Calculated properties

bare TiN(100) vs. a-Al₂O₃, σ(OH) = 7.2 nm⁻², initial uptake of bis(tert-butylimido)bis(dimethylamido)molybdenum after the inhibitor (dimethylamino)trimethylsilane (100 Pa; a full layer wherever it stays), precursor gas at 10 Pa | transition-state theory on optB88-vdW//r²SCAN+rVV10 (no better than guessing on published processes) (remark: r2SCAN+rVV10 missed its lab check on sticking probabilities; first steps on ideal surfaces, not a film's selectivity; one patch of a glass that a learned potential made; the slab has a lower form; this approach missed its lab check on selectivity) | lg of the uptake rate on TiN(100) relative to that on Al₂O₃, at 150 °C: 23.3